Calculated properties

an intermediate in the gas-phase ligand-exchange reaction RhCl(CO)2 + AlH(CH3)2 → RhH(CO)2 + Al(CH3)2Cl (total spin 0, having both the existing and the new bonds) was studied in ωB97X-D3(BJ), where its Al-Cl distance (bond that the reaction forms) equals 2.26 Å and its Al-Cl Mayer bond order (bond that the reaction forms) equals 0.68.